Simulation summary

aluminum-doped ZrO<sub>2</sub> in the polar Pca2_1 phase, Al on 18.8% of cation sites with compensating V_O on 4.69% of O sites, unstressed, disorder represented by a single Zr<sub>26</sub>Al<sub>6</sub>O<sub>61</sub> quasirandom cell | PBEsol (remark: not checked against measurements; the polar phase is strongly distorted) | Hill average of the bulk modulus, K<sub>H</sub>: 172 GPa | VRH shear modulus: 70 GPa
the reaction CH2CHCCHCHCHC* + O* → CHCHCCHCHCHC* + OH* on Rh(111) | optB88-vdW//rev-vdW-DF2 (remark: the same calculation in rev-vdW-DF2 missed its lab check) | E<sub>TS</sub> − E<sub>IS</sub>, with the reactants adsorbed separately as the initial state: 1.43 eV
Ti<sub>2</sub>CN in I4<sub>1</sub>/amd, no. 141, Ag hopping between interstitial positions, alloy with an ordered atomic arrangement | r²SCAN | net atomic charge of Ag from Bader analysis, lowest-energy state: -0.59 e | μ(Ag) in the lowest-energy state: 0.0 μB | relaxation volume in the lowest-energy state: 25.1 Å^3 | shortest Ag-C distance in the lowest-energy state: 2.24 Å | shortest Ag-Ti distance in the lowest-energy state: 2.39 Å
ordered Hf<sub>0.5</sub>Zr<sub>0.5</sub>O<sub>2</sub> in Pc, no. 7, La-for-Zr substitution, polar orthorhombic phase, Hf and Zr in alternate (001) planes, charge +2, spin 3/2, about C1 symmetry, nucleus: O with 1 O at 2.09 Å, 2 Zr at 2.20 to 2.27 Å and 2 Hf at 2.21 to 2.32 Å, 6.37 Å from the atom with the most spin | HSE06 (remark: a lower, rearranged state exists; the ground state is unsure; the defect's images may have set the spin's place) | principal component of A(¹⁷O) with the smallest absolute value: -1.82 MHz | ¹⁷O A-tensor eigenvalue of intermediate magnitude: -1.98 MHz | ¹⁷O principal hyperfine coupling constant (largest in magnitude): -66.4 MHz | core-polarisation term of the isotropic ¹⁷O HFCC: 18.4 MHz
amorphous In-Ga-Zn oxide (In:Ga:Zn = 4:2:3), O atom (bonded to 1 In, 1 Ga and 1 Zn at 1.79 to 2.03 Å), defect-free, quenched sample 6 | r²SCAN (remark: such values missed their lab check; a learned potential made the glass) | ¹⁷O quadrupolar coupling constant C_Q: 5.86 MHz | η (EFG): 0.32
WO(CH<sub>3</sub>)Cl<sub>3</sub>(ads) → WOCl<sub>3</sub>(ads) + CH<sub>3</sub>(ads) on W(110) | optB88-vdW//rev-vdW-DF2 (remark: this method puts whole depositions too far uphill) | ΔE<sub>r</sub> (each adsorbed species calculated separately): -1.09 eV
reaction MoCp(CO)2(NO)(g) + 11/3 O3(g) → Mo(s) + 7 CO2(g) + 5/2 H2(g) + 1/2 N2(g) | ωB97M(2) with measured sublimation enthalpies (remark: the same calculation in ωB97M-V missed its lab check) | ΔH<sub>r</sub> at 298 K: -32.36 eV
HfSi (hafnium silicide) in Pnma, no. 62, (110) surface, outer planes as cut: Hf/Hf/Si/Si at depths of 0.0/0.5/0.9/1.2 Å, axes: 6.9 × 3.8 × 5.2 Å | RPBE//rev-vdW-DF2 (remark: not checked against measurements) | specific surface energy (at mid-range chemical potentials): 2.12 J/m2
bare TiN(100) versus methylated amorphous SiO2 (a model of SiOCH), with 2.8 Si-CH3 and 1.4 OH per nm², initial uptake of bis(ethylcyclopentadienyl)ruthenium after the inhibitor butylphosphonic acid (100 Pa; a layer with a one-molecule gap in each cell wherever it stays, which leaves SiOCH with none), p<sub>precursor</sub> = 10 Pa | transition-state theory on r²SCAN+rVV10 (no better than guessing on published processes) (remark: this method missed its lab check on sticking probabilities; first steps on ideal surfaces, not a film's selectivity; one patch of a glass that a learned potential made; the limits are for a further step that takes 1 s or no time; the slab may have a lower form; this approach missed its lab check on selectivity; uptake on SiOCH may be too high; uptake on TiN(100) may be too low) | lower limit of log10(uptake rate on TiN(100) / uptake rate on SiOCH) at 150 °C: -58.3 | upper limit of log10 of the uptake rate on TiN(100) over that on SiOCH at 150 °C: -54.4
amorphous-phase InGaZnO<sub>4</sub>, Ga atom (bonded to 4 O at 1.82 to 1.86 Å), pristine, quenched model 4 | r²SCAN with semicore states (remark: such values missed their lab check; a learned potential made the glass) | ⁷¹Ga quadrupolar coupling constant C_Q: -13.1 MHz
a-SiO<sub>2</sub> with a surface OH coverage of 4.1 per nm², reaction aniline → NHPh* + H* (by N-H scission, opening one of the surface's Si-O bonds), supercell area of 1.45 nm² | r²SCAN+rVV10 (remark: one patch of a glass that a learned potential made; the slab has a lower form) | Bader atomic charge of the Si atom taking part in the reaction, at the transition state: 3.29 e | Bader atomic charge of the O atom taking part in the reaction, at the transition state: -1.58 e | Bader atomic charge of the N atom taking part in the reaction, at the transition state: -1.42 e | Bader atomic charge of the H atom taking part in the reaction, at the transition state: 0.54 e
atomic C adsorbed on Ir(211) precovered with 3.7 O per nm², 1.09 nm² cell | rev-vdW-DF2 (remark: this method missed its lab check on clean surfaces) | reaction energy of formation from gaseous CH<sub>4</sub> and gaseous H<sub>2</sub>: 1.77 eV | change in adsorption energy relative to the clean surface (positive = weaker binding): 0.50 eV